{"formula": "monoclinic HfO2", "sg": "P21/c", "case": "C on O's site next to a vacancy of O, charge +1, spin 1/2, on the O site with 4 Hf at a mean 2.20 Å and the O site with 3 Hf at a mean 2.08 Å, about C1 symmetry, nucleus: O with 4 Hf at 2.14 to 2.26 Å, 2.59 Å from the atom with the most spin", "xc": "PBEsol on HSE06 geometries", "remark": "this charge is never the stable one", "isotropic hyperfine parameter a for ¹⁷O [MHz]": -23.3, "¹⁷O dipolar hyperfine coupling T (A∥ = a_iso + 2T) [MHz]": -10.9, "¹⁷O nuclear quadrupole coupling e²Qq/h [MHz]": 0.92, "net unpaired spin inside the atomic Voronoi polyhedron [electrons]": 0.074}
{"formula": "low quartz (SiO2)", "case": "As_Si-As_Si associate, charge +1, spin 1/2, about C1 symmetry, nucleus: O with 1 Si at 1.64 Å and 1 As at 1.72 Å, 1.72 Å from the atom with the most spin", "xc": "DD-PBE0 on HSE06 geometries", "remark": "this charge is never the stable one", "isotropic hyperfine parameter a for ¹⁷O [MHz]": -78.2, "¹⁷O dipolar hyperfine coupling T (A∥ = a_iso + 2T) [MHz]": -8.17, "¹⁷O nuclear quadrupole coupling e²Qq/h [MHz]": -8.42, "net unpaired spin inside the atomic Voronoi polyhedron [electrons]": 0.046}